(100)-oriented Ag2SrSi2 surface in I4/mmm, #139, 4.4-Å-thick slab / r2SCAN+D3(BJ) / WF: 3.63 eV
(110)-oriented AlCuNi surface in F-43m, #216, 3.9-Å-thick slab / DFT-LDA / WF: 4.69 eV
CV2, (10-10) film, about 10 Å thick, with W for the outermost V / GGA-PBE / WF: 4.01 eV
(10-10)-oriented anti-CdI2-type ditantalum carbide surface, 16.1-Å-thick slab / r²SCAN / WF: 3.71 eV
(101)-oriented L10 PtNi surface in P4/mmm, #123, 17.4-Å-thick slab / GGA-PBE / WF: 5.29 eV
AuCuSn8 in C222, (010) surface, 5.8 Å film / r²SCAN / WF: 3.84 eV
(001)-oriented rutile-type rhodium(IV) oxide surface, 4.6-Å-thick slab / GGA-PBE / WF: 5.18 eV
(010)-oriented SnPd surface in Pnma, #62, 4.0-Å-thick slab / GGA-PBE / WF: 4.55 eV
(110)-oriented AgBa2Sb surface in Fm-3m, #225, 5.8-Å-thick slab / GGA-PBEsol (remark: doubtful) / WF: 2.64 eV
ordered Hf0.75Ti0.25Se2, Cl_Se defect (site 1 of 4) in a sheet, substitution level 1/24 / GGA-PBE / WF: 5.11 eV
CuSnO2 in P4mm, sheet, 1 layer / DFT-LDA (remark: doubtful) / WF: 5.41 eV
TiNiGe2 in Pmn21, (100) surface, 7.7 Å film / GGA-PBEsol / WF: 4.36 eV